DFT results

| formula | space group | system | method | remark | result |
|---|---|---|---|---|---|
| Cd2NbRh3 | P4/mmm | - | HSE06 | - | calculated band gap 0.0 eV |
| Ag2S2Se2SnZn | Fmm2 | - | r²SCAN | doubtful: the gap is so narrow that the bands may be inverted | mh* (harmonic average over directions) 0.167 m_e |
| AgZnZr6 | Pm-3 | - | PBEsol | - | average DOS within approximately ±0.2 eV of the Fermi level 1.144 states/eV per atom; Hill shear modulus 49.51 GPa; Young's modulus (Voigt–Reuss–Hill average) 128.8 GPa; elastic tensor component C11 199.7 GPa; elastic tensor component C12 61.62 GPa; elastic tensor component C44 39.54 GPa |
| Pb4Sr | I4/mmm | - | r²SCAN | without LO-TO splitting | highest-frequency Γ mode without LO–TO splitting 103 1/cm |
| MnPd3 | Pm-3m | fixed MnNi3 cell | LDA | - | total magnetic moment per atom 0.9 μB per atom |
| ordered SnSe0.2Te0.8 | C2/m | - | PBEsol | - | E_f -0.3 eV/atom |
| AlTa2Zn | Amm2 | - | BEEF-vdW | - | atomic volume 17 Å³/atom |
| AlGaYZn2 | Imm2 | - | MS2 | doubtful: it includes the strain energy of another functional's geometry | E_f -0.5 eV/atom |